| Formula | Symmetry | Functional | Remark | Result |
|---|---|---|---|---|
| CdCN2 | I-4m2 | r2SCAN | - | hole mass in the heaviest direction 1.50 mₑ; holes' distance to the next band at their edge 0.00 eV; least vertical distance from the electrons' band to the next, near its edge 3.81 eV; holes' least distance to the next band, among the states near their edge 0.00 eV |
| Tl₄V₂O₇ (thallium pyrovanadate) | R3̄m, no. 166 | r2SCAN+rVV10 | - | hole mass in the heaviest direction 1.49 mₑ; holes' distance to the next band at their edge 0.67 eV; electrons' least distance to the next band, among the states near their edge 0.00 eV; holes' least distance to the next band, among the states near their edge 0.54 eV; distance from the electrons' edge to the other spin's 0.00 eV; distance from the holes' edge to the other spin's 0.00 eV |
| rock-salt manganese(II) selenide | - | r2SCAN | - | hole mass in the heaviest direction 0.38 mₑ; holes' distance to the next band at their edge 0.00 eV; electrons' least distance to the next band, among the states near their edge 0.37 eV; holes' least distance to the next band, among the states near their edge 0.00 eV |
| chalcopyrite manganese germanium diarsenide | - | r2SCAN | - | hole mass in the heaviest direction 1.49 mₑ; holes' distance to the next band at their edge 0.00 eV; electrons' least distance to the next band, among the states near their edge 0.06 eV; holes' least distance to the next band, among the states near their edge 0.00 eV |
| Ga7Si2P7 | Pmm2 | r2SCAN | - | hole mass in the heaviest direction 0.85 mₑ; holes' distance to the next band at their edge 0.03 eV; electrons' least distance to the next band, among the states near their edge 0.04 eV; holes' least distance to the next band, among the states near their edge 0.01 eV; distance from the electrons' edge to the other spin's 0.00 eV; distance from the holes' edge to the other spin's 0.00 eV |
| TaNbSe₂Cl₂ | Pmn2₁, no. 31 | r2SCAN | - | hole mass in the heaviest direction 2.00 mₑ; holes' distance to the next band at their edge 0.83 eV; electrons' least distance to the next band, among the states near their edge 0.00 eV; holes' least distance to the next band, among the states near their edge 0.21 eV; mean hole mass within the layers in r2SCAN 0.54 mₑ |
| LiCuZrI₆ | P3, no. 143 | r2SCAN+D4 | or more | hole mass in the heaviest direction 50 mₑ |
| YI₃ (yttrium(III) iodide) | R3̄, no. 148 | a calculation of effective masses (r2SCAN on HSE06+D3's structure, without spin-orbit coupling) | - | hole mass in the heaviest direction 1.99 mₑ; holes' distance to the next band at their edge 0.15 eV; electrons' least distance to the next band, among the states near their edge 0.03 eV; holes' least distance to the next band, among the states near their edge 0.06 eV; mean mass of the heavier carrier in r2SCAN 1.33 mₑ |